Computed values

amorphous HfO2 between Ti3AlC(001) electrodes, Al atom (bonded to 7 Ti at 2.68 to 2.92 Å and 1 Hf at 2.75 Å; 3.8 Å from the defect's centre; 0.3 Å into the electrode from the electrode's outer plane) at Si on Hf's site (3.2 Å into the amorphous HfO2 from the electrode's outer plane) in a stack; PBEsol ΔSCF on r2SCAN geometries (remark: atoms' shifts narrowly missed their lab check; one small model of the interface; the stack's own moments are left out); core-level Al 2p binding energy (from the Fermi level, calibrated to one measured line) 71.90 eV
Mo(110)/a-Al2O3/Mo(110) MIM structure with 6.2 added oxygen atoms per nm², Al atom (bonded to 3 O at 1.76 to 1.81 Å and 1 N at 1.87 Å; bonded to the added N; 3.1 Å into the amorphous Al2O3 from the electrode's outer plane) at interstitial N (1.3 Å outside the electrode's outer plane) in a stack; r2SCAN ΔSCF (remark: atoms' shifts narrowly missed their lab check; one small model of the interface; the stack has a lower, rebuilt form; includes a wider rearrangement of the stack; the oxide's binding energies are probably too high); core-level Al 2p binding energy (from the Fermi level, calibrated to one measured line) 74.31 eV
non-crystalline Al2O3 confined between the (001) faces of two TiN electrodes, Al atom (bonded to 4 O at 1.81 to 1.99 Å and 1 N at 1.93 Å; 2.0 Å into the amorphous Al2O3 from the electrode's outer plane) in a stack; LAK ΔSCF on r2SCAN geometries (remark: atoms' shifts narrowly missed their lab check; one small model of the interface; the stack has a lower, rebuilt form; the oxide's binding energies are probably too high); core-level Al 2p binding energy (from the Fermi level, calibrated to one measured line) 75.51 eV
amorphous Al2O3 between W(110) electrodes, Al atom (bonded to 3 O at 1.80 to 1.91 Å, 1 W at 2.65 Å and 1 Al at 2.81 Å; 2.4 Å into the amorphous Al2O3 from the electrode's outer plane) in a stack; LAK ΔSCF on r2SCAN geometries (remark: atoms' shifts narrowly missed their lab check; one small model of the interface; the stack has a lower, rebuilt form; the oxide's binding energies are probably too high); core-level Al 2p binding energy (from the Fermi level, calibrated to one measured line) 73.55 eV
amorphous Al2O3 film with TaN(001) top and bottom electrodes and 4.8 × 10¹⁴ cm⁻² of extra oxygen, Al atom (bonded to 5 O at 1.74 to 2.14 Å; 5.4 Å into the amorphous Al2O3 from the electrode's outer plane) in a stack; r2SCAN ΔSCF (remark: atoms' shifts narrowly missed their lab check; one small model of the interface; the stack has a lower, rebuilt form; the oxide's binding energies are probably too high); core-level Al 2p binding energy (from the Fermi level, calibrated to one measured line) 76.04 eV